Computed values

near-interface Si vacancy in Si3N4/Si(001), 9.3 Å into Si from interface 2, 4-fold Si-coordinated site by hybrid DFT (HSE06) (remark: one site in one model; shallow levels aren't counted; a nearby site is lower; a lower state of another sort isn't counted; the defect moves or rebonds away from this site) => equilibrium trap charge state with E_F at E_v of Si 2 e, stable charge state at the Si CBM -2 e
near-interface Si dangling bond (back bonds: 2 Si, 1 O) in SiO2 on Si(001), distance from interface 1 into the Si: 1.3 Å by DFT (r2SCAN) (remark: one site in one model; shallow levels aren't counted) => equilibrium trap charge state with E_F at E_v of Si 1 e, stable charge state at the Si CBM 0.00 e